Simulation summary

- hexagonal La2O3 [P-3m1], Er on La's site: DFT (r2SCAN) shortest Er–O separation, defect charge +2 2.15 Å, displacement of Er from the lattice site in charge state +2 0.36 Å, shortest Er–O separation, defect charge 0 2.20 Å, displacement of Er from the lattice site in charge state 0 0.13 Å, shortest Er–O separation, defect charge -1 2.17 Å, displacement of Er from the lattice site in charge state -1 0.13 Å
- t-HfO2, Er incorporated on the Hf sublattice (ErHf): DD-RSH-CAM (remark: this charge state isn't settled) shortest Er–O separation, defect charge +1 2.16 Å, displacement of Er from the lattice site in charge state +1 0.09 Å, shortest Er–O separation, defect charge -1 2.23 Å, displacement of Er from the lattice site in charge state -1 0.00 Å